[GGA-PBEsol] W self-diffusion along the Σ9 (221)[1-10] symmetric tilt grain boundary in bcc W (remark: the same calculation in r2SCAN missed its lab check): migration activation energy of W monovacancies along [1-10] = 0.81 eV, migration activation energy of W monovacancies along [11-4] = 1.91 eV